DFT results

SiH3SiH2SiH2* dissociation into SiH3SiH2* + SiH2* on ScSi(010) with a mixed Sc/Si termination (c < a < b) by r2SCAN+rVV10//rev-vdW-DF2 (remark: the same calculation in rev-vdW-DF2 missed its lab check; the program warned about an electronic state) => activation energy from the adsorbed reactant 0.73 eV
OsAl [Pm-3m, No. 221], one H atom captured by the Os monovacancy, H adjacent to 1 Os and 4 Al by RPBE on rescaled r2SCAN geometries (remark: not checked against measurements) => interstitial H–vacancy binding energy without zero-point correction (positive = attractive) 0.78 eV, vacancy trap binding energy for the hydrogen interstitial (attraction positive, r2SCAN ZPVE included) 0.83 eV
gas-phase reaction TaF4(OSiMe3) → TaF4 + OSiMe3 by a collision-limit estimate on ωB97M-V//PBE0-D3(BJ) (remark: not checked against measurements) => log10 of the upper limit to the high-pressure-limit rate constant (s⁻¹) at 200 °C -38.3, log10 of the upper limit to the high-pressure-limit rate constant (s⁻¹) at 300 °C -28.3, log10 of the upper limit to the high-pressure-limit rate constant (s⁻¹) at 400 °C -21.2
reaction CoCp2(g) + 13/4 Al(C2H5)3(g) → CoAl(s) + 9/4 Al(C2H5)2Cp(g) + 11/8 C2H4(g) + 13/4 C2H6(g) by rev-vdW-DF2 (remark: this method missed its lab check, putting depositions too far uphill) => reaction energy (electronic) -2.95 eV, Δ_rG at 200 °C, p_i = 1 bar for every gas -4.23 eV, Δ_rG at 300 °C, p_i = 1 bar for every gas -4.49 eV, Δ_rG at 400 °C, p_i = 1 bar for every gas -4.75 eV